Calculated properties

According to r2SCAN meta-GGA, AgTiMoO₆ (P1, triclinic) has a number of electrons in occupied 4d states per Ag atom of 9.4, an occupied Ag 4d band center relative to the valence band maximum of -2.82 eV, a number of electrons in occupied 3d states per Ti atom of 2.0, an occupied Ti 3d band center relative to the valence band maximum of -3.48 eV, a number of electrons in occupied 4d states per Mo atom of 3.3 and an occupied Mo 4d band center relative to the valence band maximum of -4.90 eV.
At the r²SCAN+U+rVV10 level, Sr₃Pb₃Cu₃O₈Cl (Pm, monoclinic) shows a largest local spin moment inside an integration sphere of 0.58 μ_B.
According to r2SCAN meta-GGA, ScVPt₆ (P4/mmm, tetragonal) has a number of electrons in occupied 3d states per Sc atom of 1.8, a mean energy of the filled scandium 3d states measured from the Fermi level of -3.33 eV, a number of electrons in occupied 3d states per V atom of 3.7, a mean energy of the filled vanadium 3d states measured from the Fermi level of -2.35 eV, a number of electrons in occupied 5d states per Pt atom of 8.9 and a mean energy of the filled platinum 5d states measured from the Fermi level of -3.68 eV.
At the r²SCAN+SOC level, Y₉InSi₃S₂₁ (R3, rhombohedral) shows a spin splitting ΔE_VB of 10 meV, a valence-band spin-splitting strength α_v of 0.10 eV Å and a spin-splitting energy ΔE (CB) of 0.00 meV.
According to r2SCAN meta-GGA, Y₂CoIrAl (Imm2, orthorhombic) has a density of states at the Fermi energy including spin-orbit interaction of 0.60 per eV per atom and a cohesive energy with SOC of 5.18 eV atom⁻¹.
According to r2SCAN meta-GGA, TiPdPtGa (F4̄3m, cubic) has a CIELAB lightness L* of 74, a redness (a*) of 0.00, a color parameter b* of 11 and a C* of 11.
At the r²SCAN+rVV10 level, NpI₂Cl₅ (P1̄, triclinic) shows an E above hull of 65 meV per atom, a cohesive energy E_c of 3.16 eV atom⁻¹, a theoretical density of 4.13 g/cc and a formation enthalpy with spin-orbit coupling of -1.373 eV atom⁻¹.
According to r2SCAN meta-GGA, YCo2B2C (I4/mmm) has a magnetic moment of 0.00 μ_B/atom.
At the r2SCAN meta-GGA level, ordered RhGa₀.₈Al₀.₂ (P4/mmm, tetragonal) shows an imaginary part of the dielectric constant due to interband transitions at 3 eV of 12 and an imaginary part of the dielectric constant due to interband transitions at 5 eV of 4.9.
According to r2SCAN meta-GGA, Sr₂IrPdGa₄ (Amm2, orthorhombic) has a number of electrons in occupied 4p states per Ga atom of 2.3 and a mean energy of the filled gallium 4p states measured from the Fermi level of -2.81 eV.
At the HSE06 hybrid DFT level, Na₃Zn₂RuO₆ (C2/m, monoclinic) shows a computed smallest direct gap of 2.51 eV.
According to r²SCAN+rVV10, Rb₂ReI₂Br₄ (I4/m, tetragonal) has a V/N of 34.5 Å³/atom.
At the r²SCAN+rVV10 level, Al2Te2BrCl (Cm) shows a first-neighbor distance r(Al–Cl) of 2.11 Å, a first-neighbor distance r(Al–Br) of 2.27 Å and a first-neighbor distance r(Al–Te) of 2.65 Å.
According to r2SCAN meta-GGA, Sc₆P₂S (P2₁/c, monoclinic) has an absorption cross section per particle volume (C_abs/V) for a small sphere immersed in water, 400 to 700 nm of 18 μm²/μm³ and an absorption cross section per particle volume (C_abs/V) for a small sphere immersed in water, 700 to 1350 nm of 8.6 μm²/μm³.
According to r2SCAN meta-GGA, Ca₂RhIr₃Ga₄ (P4̄m2, tetragonal) has a single-crystal elastic constant C11 of 172 GPa, a single-crystal elastic constant C12 of 89.9 GPa, a single-crystal elastic constant C13 of 116 GPa, a single-crystal elastic constant C33 of 180 GPa, a single-crystal elastic constant C44 of 32.5 GPa and a single-crystal elastic constant C66 of 39.9 GPa.
At the r2SCAN meta-GGA level, K₂BaCu(NO₂)₆ (Fmmm, orthorhombic) shows a single-crystal elastic constant C11 of 69.0 GPa, a single-crystal elastic constant C12 of 19.3 GPa, a single-crystal elastic constant C13 of 11.5 GPa, a single-crystal elastic constant C22 of 67.1 GPa, a single-crystal elastic constant C23 of 11.0 GPa and a single-crystal elastic constant C33 of 56.6 GPa.
According to r2SCAN meta-GGA, Bi7ScTi6O24 (P1) has an energy offset between the first and second valence bands of 0.28 eV.
At the r2SCAN meta-GGA level, ScCd₂Sn (P4/mmm, tetragonal) shows a number of electrons in occupied 5p states per Sn atom of 3.5 and a mean energy of the filled tin 5p states measured from the Fermi level of -3.00 eV.
According to r2SCAN meta-GGA, Ba₂AgAu₄Zn₃ (P4̄m2, tetragonal) has a computed band gap E_g of 0.00 eV.
At the r2SCAN meta-GGA level, Co6Ge2B (Amm2) shows a V/N of 10.7 Å³/atom.
According to r2SCAN meta-GGA, CaAu4Ga2Al (R-3m) has a worst-axis resistivity scaling figure of merit ρ_0 × λ of 36.2 ×10⁻¹⁶ Ω m².
At the r²SCAN+rVV10 level, C11H12Cl2N2OS2 (P-1) shows a ΔH_f of -0.09 eV atom⁻¹.
According to r²SCAN+U, NaCa₃MgFeSi₄O₁₄ (P1, triclinic) has an E above hull of 31 meV per atom and a theoretical density of 3.02 g/cc.
According to r²SCAN+rVV10, CsCuHgSe2 (Cmme) has a CBM effective mass of 0.33 m₀.